First-principles data

cubic Rb<sub>2</sub>KFeF<sub>6</sub> by TASK => largest local spin magnetic moment μ<sub>spin</sub> 4.344 μB
MnAs<sub>2</sub>O<sub>6</sub> (P-31m) by LDA+U => largest local spin magnetic moment μ<sub>spin</sub> 4.318 μB